We ran optB88-vdW//rev-vdW-DF2 on the surface reaction SiH₄_ads → SiH₃_ads + H_ads on Mo(110) with 7.1 × 10¹⁴ cm⁻² of preadsorbed F (1.12 nm² cell) (remark: the same calculation in rev-vdW-DF2 missed its lab check on clean surfaces' barriers; the layer rearranges into a higher form than its reference, and a lower one may exist; an adsorbed state may be short-lived) and found that its activation barrier for the back reaction starting from separately adsorbed products is 0.23 eV.
We ran rev-vdW-DF2 on the reaction H2* → 2 H* on Rh(111) precovered with 3.0 CH2CHCH2 per nm² (1.01 nm² cell) (remark: this method missed its lab check on clean surfaces' barriers) and found that its activation barrier for the back reaction starting from separately adsorbed products is 0.70 eV, its transition-state level on the energy profile, with the gas-phase reactant as zero is -0.30 eV and its difference in gas-referenced transition-state energy between the covered and clean surfaces (covered − clean) is 0.14 eV.